Simulation summary

Compound & Space group & System & Functional & Remark & Density of states within about 0.2 eV of the Fermi energy [states/eV per atom] \\
\hline
Y$_{5}$SiSe$_{5}$ (010) surface & C2/m & slab thickness = 8.5 Å & HSE & - & 0.303 \\
V$_{2}$Ta$_{3}$C$_{5}$ & - & film, in (100) orientation,, roughly 9 Å in thickness, a {211} face of the cubic parent, outermost tantalum substituted with tungsten & DFT-LDA & - & 0.442 \\
Ni$_{3}$Rh (111) surface & Pm$\bar{3}$m & slab thickness = 8.2 Å & r²SCAN & doubtful & 1.162 \\
AgPt$_{4}$ & C2/m & - & TM & - & 1.395 \\
AgPt$_{8}$ (100) surface & I4/mmm & slab thickness = 5.0 Å & r²SCAN & - & 1.305 \\
orthorhombic CuSrO$_{2}$ (100) surface & - & slab thickness = 7.2 Å & r2SCAN+D3(BJ)-ATM & - & 0.270 \\
GaTi$_{2}$Si$_{3}$ & Amm2 & - & GGA-PBEsol & - & 0.330 \\
AlAu$_{2}$ (001) surface & Pnma & slab thickness = 13.3 Å & DFT-LDA & - & 0.304 \\